B2GP-PLYP-D3(BJ)//ωB97X-D3(BJ) run on unimolecular gas-phase decomposition of Mg(OH)2 to Mg(OH) + OH (remark: not checked against measurements) finished: bond dissociation energy at 0 K = 4.62 eV
PBE0-D3(BJ)//ωB97X-D3(BJ) run on cleavage of the BeH–H bond in gas-phase BeH2 (remark: not checked against measurements) finished: bond dissociation energy at 0 K = 3.76 eV
B2GP-PLYP-D3(BJ)//ωB97X-D3(BJ) run on gas-phase dissociation Si(allyl)F3 → Si(allyl)F2 + F (remark: not checked against measurements) finished: bond dissociation energy at 0 K = 6.79 eV
r2SCAN-D4//ωB97X-D3(BJ) run on the gas-phase dissociation WO2(NEtMe)2 → WO(NEtMe)2 + O (remark: not checked against measurements) finished: bond dissociation energy at 0 K = 7.45 eV
PBE0-D3(BJ)//ωB97X-D3(BJ) run on the gas-phase dissociation Al(acac)2 → Al(acac) + acac, acac: acetylacetonato (remark: not checked against measurements) finished: bond dissociation energy at 0 K = 4.78 eV
ωB97M-V//ωB97X-D3(BJ) run on gas-phase dissociation ZnH(iPr) → ZnH + iPr (remark: not checked against measurements) finished: bond dissociation energy at 0 K = 2.64 eV
ωB97M-V//ωB97X-D3(BJ) run on cleavage of the GeH(C2H4)–H bond in gas-phase GeH2(C2H4) (remark: not checked against measurements) finished: bond dissociation energy at 0 K = 2.82 eV
CCSD(T)//ωB97X-D3(BJ) run on gas-phase dissociation AlMeEt → AlMe + C2H5 (remark: not checked against measurements) finished: bond dissociation energy at 0 K = 1.59 eV